We ran hybrid DFT (HSE06) on Mg on Al's site next to S on N's site in wurtzite AlN (space group P63mc) (charge +1, spin 1/2, about Cs symmetry, nucleus: Mg with 4 N at 1.97 to 2.41 Å and 1 S at 2.35 Å, part of the defect, 2.12 Å from the atom with the most spin) and found that its ²⁵Mg quadrupolar coupling constant CQ is -19.3 MHz, its ηQ is 0.31, its Voronoi atomic spin population ρ is 0.028 electrons, its l = 0 projected spin population in the atom's PAW sphere is -0.001 electrons, its p-orbital spin population in the atom's PAW sphere is 0.008 electrons and its d contribution to the site's PAW-sphere spin magnetisation is 0.005 electrons.